formula & space group & system & method & remark & result \\
\hline
gas-phase reaction CrCp2 + HF → CrCpF + CpH & - & - & PBE0-D3(BJ) & not checked against measurements; a ground state's spin is unsure & reaction enthalpy at 298 K 44.5 kJ/mol; reaction entropy at 298 K and 1 bar 60 J/(mol K) \\
amorphous form of Ga$_{2}$O$_{3}$ & - & Ga atom (bonded to 4 O; 2.32 Å from the defect) at interstitial H (charge +1; as a hydroxyl; nearest metals Ga at 2.2 Å, Ga at 2.3 Å, Ga at 2.6 Å, Ga at 2.9 Å and Ga at 2.9 Å) & LAK on r²SCAN geometries & such values missed their lab check; a learned potential made the glass; includes a lasting rearrangement of the glass & quadrupole coupling C_Q of ⁷¹Ga -21.7 MHz \\
gas-phase dissociation ZnEt(NMe2)⁻ → Zn(NMe2) + C2H5⁻ & - & - & ωB97M-V//ωB97X-D3(BJ) & not checked against measurements; the ion is at best metastable & dissociation energy at 0 K 2.94 eV \\
Si3N4 on the polar faces of Al0.25Ga0.75N & - & N atom (bonded to 3 Si at 1.69 to 1.76 Å; 1.6 Å into the amorphous Si3N4 from the interface at the N face (000-1) of Al0.25Ga0.75N) in a stack & r²SCAN ΔSCF on HSE06 geometries & atoms' shifts narrowly missed their lab check; one small model of the interface; includes this model's interface dipole & core-level N 1s binding-energy shift (relative to the mean line inside the Al0.25Ga0.75N) 0.25 eV \\
Ge$_{4}$Se$_{3}$S & P$\bar{1}$, #2 & fluorine at the selenium position, chemically ordered alloy, 2i position bonded to 3 germanium atoms at 2.57 Å on average, referenced to the pure elemental phases & HSE & not checked against measurements & formation energy with Fermi level in mid gap -1.52 eV; most stable charge with Fermi level in mid gap 1 e; formation energy with Fermi level at valence band top (charge +1) -2.26 eV; formation energy with Fermi level at valence band top (charge -1) -0.36 eV \\
NH$_{2}$/NH-terminated amorphous Si$_{3}$N$_{4}$ (4.3 NH$_{2}$/nm², 4.3 NH/nm²) & - & reaction [C5H9O2]* + Mo(CO)6 → [C5H9O2]Mo(CO)5* + CO at a full inhibitor layer of pivalic acid (bound by tBuCOOH + NH2* → C5H9O2* + NH3; 3.4 per nm²), cell footprint 1.16 nm² & rev-vdW-DF2//r²SCAN+rVV10 & not checked against measurements; from a constrained structure, not a true saddle; its edge-sharing tetrahedra may be unusually reactive; one patch of a glass that a learned potential made; the slab has a lower form & transition-state energy (relative to the separated reactants) 1.59 eV; activation barrier (from the adsorbed state) 1.90 eV \\
the aqueous equilibrium [Au(H2O)4]³⁺ + C3H3N2⁻ ⇌ [Au(C3H4N2)(OH)(H2O)2]²⁺ + H2O & - & ligand, in any protonation state: imidazole & ωB97M-V/SMD//B3LYP-D4 with 12 explicit outer waters & this method missed its lab check; the method's mean absolute error on like measurements is 1.8 log units & log10 of the binding constant at 25 °C 31.3; standard Gibbs energy of reaction at 25 °C -178.4 kJ/mol \\
gas-phase dissociative electron attachment e⁻ + SiMe(SH) → Si(SH) + CH3⁻ & - & - & PBE0-D3(BJ)//ωB97X-D3(BJ) & not checked against measurements & thermochemical threshold energy at 0 K 3.06 eV \\
ZrPtGe & Pnma, #62 & relaxed using the r2SCAN functional, b the shortest axis and c the longest & HSE & its Fermi surface is small, so slight doping could change this greatly & product ρλ of resistivity and mean free path (constant mean free path, along a) 260 ×10⁻¹⁶ Ω m²; product ρλ of resistivity and mean free path (constant mean free path, along b) 128 ×10⁻¹⁶ Ω m²; product ρλ of resistivity and mean free path (constant mean free path, along c) 242 ×10⁻¹⁶ Ω m²; product ρλ of resistivity and mean free path (constant mean free path, from the conductivity's mean over directions) 190 ×10⁻¹⁶ Ω m² \\
D024 ZrPt$_{3}$ & - & geometry optimized at the r²SCAN level & r²SCAN + Boltzmann transport with a constant mean free path & this method missed its lab check; the bands' parts of the mean Hall coefficient nearly cancel, so unequal scattering could change even its sign; so anisotropic that a polycrystal's value can lie far from the mean & apparent carrier density from the size of the mean Hall coefficient at 295 K 1.38 ×10²² cm⁻³; Hall mobility at 295 K per nm of mean free path 0.745 cm²/(V s) \\
α-Al2O3 & R-3c & interstitial H, charge +1 & r²SCAN & - & Bader charge of Al (one atom 2.3 Å from the defect's centre) 2.51 e; Bader charge of Al (one atom 2.4 Å from the defect's centre) 2.51 e; Bader charge of O (mean over 3 atoms 2.6 Å from the defect's centre) -1.67 e; Bader charge of Al (one atom 2.6 Å from the defect's centre) 2.51 e; Bader charge of Al (one atom 2.9 Å from the defect's centre) 2.51 e; Bader charge of O (one atom 2.9 Å from the defect's centre) -1.67 e \\
the reaction CH2CHC* → CHCHC* + H* on Al-terminated Al3Ta(110) & - & - & optB88-vdW//rev-vdW-DF2 & the same calculation in rev-vdW-DF2 missed its lab check & activation barrier from the adsorbed reactant 1.21 eV \\
an isolated pair of neutral As and Hg atoms & - & lowest electronic state found, head-on collision, by centre-of-mass energy & scalar-relativistic CCSD(T) & not checked against measurements & distance of closest approach (at 1000 eV) 0.690 Å; distance of closest approach (at 3000 eV) 0.508 Å \\
organosilicate glass (SiCOH) with CH3/Si = 1 (Si$_{22}$C$_{22}$O$_{33}$H$_{66}$ model) & - & reaction Si-O + HBr → Si-Br + H-O of one molecule with one Si-O bond, at one 1.64 Å bond picked for a low transition state, with the attacked Si bonded to O at 1.62, O at 1.64, O at 1.65 and C at 1.84 Å, and the leaving O to 2 Si at an angle of 127° to the bond & r²SCAN+rVV10 & the glass is a bond-switching model; rough, as the saddle's unstable mode wasn't resolved & zero-point correction to the transition-state energy (relative to the free gas and the empty glass) 0.12 eV \\
the reaction CCHCH2CCCHCHC* → CCH2CHC* + CCHCHC* on Ru(0001) precovered with 2.0 CN per nm² & - & 1.02 nm² cell & harmonic transition-state theory on rev-vdW-DF2 & this method missed its lab check on clean surfaces' barriers; close to its periodic image, so may depend on the cell's size & log10 of the forward rate constant in s⁻¹ (200 °C) 4.4; log10 of the forward rate constant in s⁻¹ (300 °C) 5.9; log10 of the forward rate constant in s⁻¹ (400 °C) 7.0; log10 of the backward rate constant in s⁻¹ (300 °C, per site at unit coverages) 1.5 \\
BN & F$\bar{4}$3m, #216 & Zr_B at the (111) intrinsic stacking fault, q = +1 & r²SCAN & - & Bader charge of Zr (on the site nearest the fault plane) 2.29 e; distance from Zr to its nearest atom (on the site nearest the fault plane) 1.924 Å; Bader charge of Zr (far from the fault) 2.26 e; distance from Zr to its nearest atom (far from the fault) 1.907 Å \\
bare molybdenum(110) & - & reaction C4H10O3P* → C4H9* + HO3P* at a full inhibitor layer of butylphosphonic acid (bound by BuPO3H2 → PC4H10O3* + ½ H2; 5.9 per nm²), cell footprint 1.54 nm² & transition-state theory on rev-vdW-DF2//r²SCAN+rVV10 & r2SCAN+rVV10 missed its lab check on layers' densities and losses; a lower path may exist; a structure isn't fully relaxed; other bonds change too; with estimated vibrations & log10 of the rate constant of the forward reaction in s⁻¹ (250 °C) -36.2 \\
4H-SiC & P63mc & Nb on Si's site, 4H polytype, quasi-cubic (k) Si site, charge +1, no free-carrier scattering, 1e20 defects/cm³, 300 K, relaxation-time approximation & PBEsol (partly with r²SCAN force constants) + T-matrix and Boltzmann transport & the same calculation in r2SCAN missed its lab check on dopants that give free carriers; the defect's scattering is probably a little low; from a small supercell, whose images affect the defect strongly & phonon frequency (below which 50% of the heat is carried) 2.6 THz; phonon mean free path (below which 50% of the heat is carried) 1400 nm \\
Li & Im$\bar{3}$m, #229 & geometry optimized at the r²SCAN level & GGA-PBEsol & - & ballistic conductance per area (across the (001) plane) 0.775 ×10¹⁵ S/m²; ballistic conductance per area (across the (110) plane) 0.769 ×10¹⁵ S/m²; ballistic conductance per area (across the (111) plane) 0.794 ×10¹⁵ S/m² \\
bare cobalt(0001) & - & reaction Mo(MeCp)(CO)2(NO) → Mo(MeCp)(CO)(NO)* + CO* (Mo(MeCp)(CO)2(NO) = dicarbonyl(methylcyclopentadienyl)(nitrosyl)molybdenum), lateral cell area 0.84 nm², under 10 Pa of gas & transition-state theory on r²SCAN+rVV10 & this method missed its lab check on sticking probabilities; a higher saddle may lie on the way & log10 of the prefactor of the reaction from the adsorbed state in s⁻¹ (250 °C) 13.2; log10 of the rate constant of the reaction from the adsorbed state in s⁻¹ (250 °C) 9.6 \\
gas-phase reaction V(iBu)4 → V(iBu)3 + iBu & - & - & a collision-limit estimate on PBE0-D3(BJ) & not checked against measurements & log10 of an upper bound on the high-pressure rate constant in s⁻¹ (200 °C) 0.6; log10 of an upper bound on the high-pressure rate constant in s⁻¹ (300 °C) 4.0; log10 of an upper bound on the high-pressure rate constant in s⁻¹ (400 °C) 6.5 \\
the reaction AlH3Br* → AlH2Br* + H* on Al-terminated Al3Ti(110) & - & - & r²SCAN+rVV10//rev-vdW-DF2 & the same calculation in rev-vdW-DF2 missed its lab check & activation barrier from the adsorbed reactant 0.13 eV \\
unsupported (011) nanosheet comprising 8 cationic layers of orthorhombic Pca21-HfO$_{2}$ & - & bulk polarization along c, N in place of O on the positive termination and H⁺ bound to the negative one, 1 of each per 37 Å² cell & one-shot HSE06 on r²SCAN+rVV10 orbitals and geometries & not checked against measurements; sensitive to the arrangement of H; the k-mesh can miss a band edge & electron affinity (from the bulk band edge, polarization's positive face) 0.94 eV; electron affinity (from the bulk band edge, polarization's negative face) 0.65 eV \\
the gas-phase ion-pair formation e⁻ + MoCl2(NMe2) → MoCl(NMe2)⁺ + Cl⁻ + e⁻ & - & - & CCSD(T)//ωB97X-D3(BJ) & not checked against measurements & thermochemical threshold energy at 0 K 7.65 eV \\
amorphous form of InGaZnO$_{4}$ & - & H atom (neighbours Zn at 1.66 Å (which has 3 O), Zn at 1.75 Å (3 O); nearest O at 2.69 and 2.70 Å) at an O vacancy holding one H (charge -1; as H on metal; the missing O was bonded to 1 In and 3 Zn; nearest metals Zn at 1.7 Å, Zn at 1.9 Å, Zn at 2.6 Å, In at 3.1 Å and Ga at 3.3 Å) & HSE06 on r²SCAN geometries & such values missed their lab check, which had only other elements; a learned potential made the glass; metals trap two of the electrons, and in HSE06 such forms are almost never as stable as charge +1 & quadrupole coupling C_Q of ²H 0.056 MHz; field-gradient asymmetry η 0.44 \\
aqueous-phase scission of the tin–oxygen bond in Sn(OH)$_{3}$-OSn(OH)$_{3}$ (a molecular model for SnO$_{2}$) by the HF$_{2}$⁻ ion & - & no further explicit waters, etchant at 1 mol/L, a path on which the metal first binds the new group & ωB97M-V/SMD//B3LYP-D4 & this method missed its lab check; the change with temperature is unreliable; the metal has fewer neighbors than in many solids, so may react far more easily than its film; the metal may hold too few waters; with so few waters the separated reactants lie too high, so the etchant seems too reactive; ωB97M-V's barriers on metals are below measured ones; forms with a further bridge, which can be much lower, were left out & Gibbs energy barrier at 80 °C (largest rise from the reactants or any minimum reached first, even off the path) 111.7 kJ/mol; log10 of the Eyring rate per bond in s⁻¹ (80 °C, 1 mol/L of etchant) -3.7 \\
cleavage of surface-bound TiI into adsorbed Ti and I atoms on the Al-terminated (110) facet of γ-TiAl & - & - & harmonic transition-state theory on optB88-vdW//rev-vdW-DF2 & the same calculation in rev-vdW-DF2 missed its lab check on barriers & log10 of the forward rate constant in s⁻¹ (200 °C) 3.0; log10 of the forward rate constant in s⁻¹ (300 °C) 4.6; log10 of the forward rate constant in s⁻¹ (400 °C) 5.7; log10 of the backward rate constant in s⁻¹ (300 °C, per site at unit coverages) 12.0 \\
gas-phase reaction ScCp3 → ScCp2 + Cp & - & - & r²SCAN-D4//PBE0-D3(BJ) & not checked against measurements & reaction enthalpy at 298 K 291.2 kJ/mol \\
aqueous cleavage of the Si-O bond of Si(OH)2F-OSi(OH)3 (a cluster model of SiO2) by water (helped by acetic acid) & - & extra explicit waters: 3, etchant: 1 M, mechanism: associative & ωB97M-V/SMD//B3LYP-D4 & this method missed its lab check & Gibbs energy of the reactant complex relative to the separated reactants (25 °C) -0.2 kJ/mol; Gibbs energy of the first transition state relative to the separated reactants (Si-O forms, 25 °C) 30.5 kJ/mol; Gibbs energy of the first intermediate relative to the separated reactants (adduct, 25 °C) 27.8 kJ/mol; Gibbs energy of the second transition state relative to the separated reactants (2 H transfers, 25 °C) 55.0 kJ/mol; Gibbs energy of the second intermediate relative to the separated reactants (adduct, 25 °C) 45.0 kJ/mol; Gibbs energy of the third transition state relative to the separated reactants (Si-O breaks, 25 °C) 47.6 kJ/mol \\
amorphous In2O3 & - & O atom (bonded to 3 In; 3.82 Å from the defect) at an O vacancy (charge +2; the missing O was bonded to 4 In; nearest metals In at 2.5 Å, In at 2.6 Å, In at 2.6 Å, In at 2.8 Å and In at 3.3 Å) & LAK on r²SCAN geometries & such values missed their lab check; a learned potential made the glass & quadrupole coupling C_Q of ¹⁷O -1.87 MHz \\
amorphous In-Ga-Zn-O (In:Ga:Zn = 3:1:2) & - & In atom (bonded to 6 O at 2.05 to 2.48 Å), non-defective cell, melt-quench realization 5 & HSE06 on r²SCAN geometries & such values missed their lab check, which had only other elements; a learned potential made the glass & quadrupole coupling C_Q of ¹¹⁵In -298 MHz \\
clean Si(001)-2×1 & - & reaction SiH3Cl(g) → SiH2Cl* + H* (dissociative adsorption) at the two atoms of one dimer (bare Si and bare Si), 2.36 nm² cell & transition-state theory on RPBE//r²SCAN+rVV10 & r2SCAN+rVV10 missed its lab check on barriers & log10 of the rate of crossing the barrier in s⁻¹ (from the gas at 1 Torr, per free site, 400 °C) 0.1; log10 of the rate of crossing the barrier in s⁻¹ (from the gas at 1 Torr, per free site, 600 °C) 0.5; log10 of the rate of crossing the barrier in s⁻¹ (from the gas at 1 Torr, per free site, 800 °C) 0.8; log10 of the rate of crossing the barrier in s⁻¹ (from the gas at 1 Torr, per free site, 1000 °C) 1.0 \\